[hybrid DFT (HSE06)] hexagonal GaN, Mo in an interstitial position, charge +1, spin 1/2, about C3v symmetry, nucleus: Ga with 4 N at 1.82 to 2.20 Å and 1 Mo at 2.30 Å, 2.3 Å from the atom with the most spin, mean of 3 alike: ⁶⁹Ga quadrupolar coupling constant CQ = -81.3 MHz, electric field gradient asymmetry parameter = 0.24, N↑ − N↓ in the atom's Voronoi cell = 0.004 electrons, s-projected spin magnetization within the atom's PAW sphere = -0.003 electrons, net p-electron spin within the atom's projector augmented-wave sphere = -0.003 electrons, d-orbital spin population in the atom's PAW sphere = 0.003 electrons
[PBEsol on HSE06 geometries] β-Ga2O3 (space group No. 12), In substitutional on Ga adjacent to a Ga-site vacancy, charge -1, spin 1, on the Ga site with 4 O at a mean 1.84 Å and the Ga site with 6 O at a mean 2.00 Å, about Cs symmetry, nucleus: Ga with 6 O at 1.97 to 2.00 Å, part of the defect, 3.78 Å from the atom with the most spin: ⁶⁹Ga quadrupolar coupling constant CQ = 10.4 MHz, N↑ − N↓ in the atom's Voronoi cell = -0.002 electrons
[PBEsol on HSE06 geometries] monoclinic InGaZnO4 (space group No. 10), N substitutional on O adjacent to a N substitutional on O, Ga and Zn ordered in rows, charge -1, spin 1/2, on the O site with 2 Ga and 2 Zn at a mean 2.03 Å and the O site with 2 Ga and 2 Zn at a mean 2.03 Å, about C1 symmetry, nucleus: Ga with 4 O at 1.87 to 2.19 Å and 1 N at 1.91 Å, 1.91 Å from the atom with the most spin: ⁶⁹Ga quadrupolar coupling constant CQ = -21.4 MHz, N↑ − N↓ in the atom's Voronoi cell = -0.004 electrons
[PBEsol on HSE06 geometries] quartz (SiO2) (space group No. 154), Ga substitutional on Si adjacent to a S substitutional on O, charge 0, spin 1/2, about C1 symmetry, nucleus: Ga with 3 O at 1.76 to 1.79 Å and 1 S at 2.34 Å, part of the defect, 2.34 Å from the atom with the most spin: ⁶⁹Ga quadrupolar coupling constant CQ = 51.1 MHz, N↑ − N↓ in the atom's Voronoi cell = -0.005 electrons
[r²SCAN on HSE06 geometries] monoclinic ZrO2, Ga substitutional on Zr adjacent to a La substitutional on Zr, charge -1, spin 1/2, about C1 symmetry, nucleus: Ga with 5 O at 1.91 to 2.05 Å, part of the defect, 2.89 Å from the atom with the most spin (remark: this charge is never the stable one): ⁶⁹Ga quadrupolar coupling constant CQ = -11.7 MHz, N↑ − N↓ in the atom's Voronoi cell = -0.004 electrons
[r²SCAN on HSE06 geometries] MgO (space group Fm-3m), Ga on Mg's site next to Sc on Mg's site, charge +1, spin 1/2, about C2v symmetry, nucleus: Ga with 4 O at 2.02 to 2.17 Å, part of the defect and with the most spin (remark: this charge is never the stable one): ⁶⁹Ga quadrupolar coupling constant CQ = -9.50 MHz, N↑ − N↓ in the atom's Voronoi cell = 0.406 electrons
[r²SCAN on HSE06 geometries] C (space group Fd-3m), Ga on C's site, charge +1, spin 1, about C3v symmetry, nucleus: Ga with 4 C at 1.76 to 1.82 Å, part of the defect, 1.82 Å from the atom with the most spin (remark: probably depends on the cell's size): ⁶⁹Ga quadrupolar coupling constant CQ = -61.4 MHz, N↑ − N↓ in the atom's Voronoi cell = 0.112 electrons